Simulation summary

At the r2SCAN+U level, Li3MgNbO5 [P-1] shows a magnetization M of 0.0 μ_B/atom.
According to r2SCAN+rVV10, PuSbTe [P4/nmm] has a magnetization M of 0.0 μ_B/atom.